HSE06 + a hydrogenic model with r2SCAN's band mass gives C on P's site in zinc-blende AlP [F-43m] (remark: not checked against measurements) a trap level Et − Ev (0/1-) of 0.14 eV and a trap depth Ec − Et (0/1-) of 2.14 eV.